crystal  space group  functional  bulk modulus [GPa]
VSiO₄  Cmcm  DFT (r2SCAN)  123
Al2TeO6  P-31m  DFT (r2SCAN)  249
Mn₃CoB₄  Cmc2₁  DFT (r2SCAN)  236
ordered In₀.₅Al₀.₅P  I2₁2₁2₁  DFT (r2SCAN)  79
Pb₂Ga₄SiO₁₀  Fdd2  DFT (r2SCAN)  24
2H-VTe2  P63/mmc  r²SCAN+rVV10  34
BaPbSi  Pmn2₁  DFT (r2SCAN)  27
Mg₉MnO₈(AsO₄)₂  R-3m  r²SCAN+U+rVV10  143